Computed values

- Li₂AgAl₂ in R3̄m, #166: r2SCAN G 50 GPa, modulus of elasticity in tension 119 GPa
- Ti₂Pd₃Pt₃ in P6₃/mmc, #194: phonons alone in r²SCAN, at 300 K electron mean free path λ at 300 K (r2SCAN) 45.4 nm
- zinc-blende cadmium(II) selenide in F4̄3m, #216: DD-RSH-CAM with spin-orbit coupling calculated electronic band gap 1.88 eV [measured: band gap = 1.7 eV (zincblende, 300 K)]
- sodium indate in R3̄m, #166: HSE06+D3 net magnetization 0.00 Bohr magnetons per atom